Computed values

We ran ωB97M-V/SMD//B3LYP-D4 on the nucleophilic cleavage by F⁻ of the Si–N bond in the SiF3-N(SiH3)2 cluster model of Si3N4 in aqueous media (1 further explicit water, etchant at 1 mol/L, associative path) (remark: this method missed its lab check; with so few waters the separated reactants lie too high, so the etchant seems too reactive) and found that its electronic energy of the adduct (third intermediate) referenced to the infinitely separated reactants is -134.4 kJ mol⁻¹, its electronic energy change from the isolated reactants to the fourth TS (cleavage of the silicon–nitrogen bond) is -130.3 kJ mol⁻¹ and its ΔE_elec of the product complex vs. separated reactants is -145.2 kJ mol⁻¹.